DFT results

Bismuth at the indium position in bixbyite indium oxide (charge 0, on the In site with 6 O at 2.13 to 2.23 Å, atom: Bi with 6 O at 2.25 to 2.36 Å, part of the defect) was studied in HSE06 ΔSCF on r2SCAN geometries (remark: such values missed their lab check, which had only other elements; the frozen core may make Bi's shifts too large), where its core-level Bi 4f binding-energy shift (relative to Bi on In's site at charge +2) equals -1.87 eV.

Within r2SCAN ΔSCF, Bi on Si's site next to N on Si's site in diamond cubic Si (Fd-3m) (charge 0, atom: Bi with 3 Si at 2.63 Å and 1 N at 2.97 Å, part of the defect) (remark: such values missed their lab check, which had only other elements; one k-point can split like atoms by about 0.3 eV; the frozen core may make Bi's shifts too large) is found to have a core-level Bi 4f binding-energy shift (relative to Bi on Si's site at charge +1) of -1.01 eV, an initial-state part of the Bi 4f shift (relative to Bi on Si's site at charge +1) of -0.99 eV and a final-state (screening) part of the Bi 4f shift (relative to Bi on Si's site at charge +1) of -0.02 eV.

Bi on Zr's site in monoclinic ZrO2 (P21/c) (charge +1, atom: Bi with 7 O at 2.08 to 2.33 Å, part of the defect) was studied in PBEsol ΔSCF on r2SCAN geometries (remark: such values missed their lab check, which had only other elements; the frozen core may make Bi's shifts too large; less sure, as charge may have moved towards the hole), where its core-level Bi 4f binding-energy shift (relative to Bi on Zr's site at charge -1) equals 1.23 eV.